DFT results

| crystal | system | functional | remark | C_Q(¹¹⁵In) [MHz] |
|---|---|---|---|---|
| low-density a-InGaZnO4 (ρ = 5.53 g/cm³) | In atom (bonded to 5 O; 3.95 Å from the defect) at interstitial H (charge +1; as a hydroxyl; nearest metals Ga at 2.3 Å, Ga at 2.3 Å, Zn at 2.5 Å, In at 2.9 Å and In at 3.0 Å) | LAK on r²SCAN geometries | such values missed their lab check, which had only other elements; a learned potential made the glass; includes a lasting rearrangement of the glass | 134 |